DFT results

calcium gold aluminum germanide (CaAuAl₄Ge₂) (R3̄m, #166); DFT (PBEsol); elastic constant C33: 115.2 GPa; elastic constant C44: 41.72 GPa; Poisson's ratio (Hill average): 0.248; longitudinal speed of sound in a polycrystal: 5.100 km/s; transverse speed of sound in a polycrystal: 2.951 km/s; elastic Debye temperature: 359.2 K